Calculations on Cs₂OsP₂ in Ibam, #72 with r2SCAN+rVV10 yield a formation energy of -0.4 eV/atom.
Calculations on Ti2AuAl in P4/mmm with r2SCAN meta-GGA yield a formation energy of -0.5 eV/atom.